{"formula": "NbAl3", "sg": "I4/mmm", "case": "Hf on Nb's site", "xc": "PBEsol on r2SCAN geometries", "remark": "not checked against measurements", "dissolution energy of Hf with elemental bulk Hf and Nb as reference states [eV]": 0.27}